crystal & space group & system & functional & remark & result & lab value \\
\hline
CdSe & Fm-3m & - & PBE & - & lattice constant a 5.743 Å; density 6.712 g/cm³; mean distance to the nearest neighbour 2.871 Å; shortest distance between two atoms 2.871 Å & CdSe (P63mc): density 5.75 g/cm³ (300 K) \\
ScInN2 & Pmmn & neutral N vacancy (next to 4 In and 2 Sc), 32-atom cell, from the pure elements & LDA & doubtful: it includes the strain energy of another functional's geometry & formation energy 2.70 eV & - \\